First-principles data

- orthorhombic Al4NP2Sb (Amm2), +3% shear deformation between [010] and [001]: PET-OMat-S (machine-learned potential) strain energy per atom 2.893 meV atom⁻¹, shearing stress 1.530 GPa
- Hf5Al (P-62m): PET-MAD-S 1.6 (machine-learned potential) enthalpy of formation -0.11 eV/atom